monoclinic GeSi2O6 (C2) | GGA-PBE | electron effective mass m*: 0.55 m_0
trigonal InGa5P3As3 (P3m1), external pressure of 4.5 GPa | DFT-LDA | electron effective mass m*: 0.05 m_0
SnGeSb4Se8, two-dimensional (2D) nanosheet | GGA-PBEsol (remark: doubtful: the gap is so narrow that the bands may be inverted) | electron effective mass m*: 0.11 m_0
Ba2ZrSnO6 (P4/mmm), +1% uniaxial strain along [100] | r²SCAN | electron effective mass m*: 0.33 m_0
trigonal CdZnTe2 (P3m1) | GGA-PBE | electron effective mass m*: 0.07 m_0
orthorhombic Ga3PAs2 (Imm2) | PBE+D4 | electron effective mass m*: 0.04 m_0
cubic Al2PAs (F-43m) | r²SCAN | electron effective mass m*: 0.32 m_0
orthorhombic W2MoO9 (Cmmm) | GGA-PBE (remark: doubtful) | electron effective mass m*: 0.24 m_0
orthorhombic TiSiO4 (Cmmm), at the lattice parameters of SnSiO4 | WC | electron effective mass m*: 0.80 m_0
scheelite-type ThGeO4, -0.75% (001) biaxial strain | GGA-PBEsol | electron effective mass m*: 0.57 m_0
orthorhombic GePN3 (Amm2) | GGA-PBE | electron effective mass m*: 0.44 m_0
tetragonal Ba2SnTiO6 (P4/mmm), +4.5% shear, axes [100] and [001] | GGA-PBE | electron effective mass m*: 0.38 m_0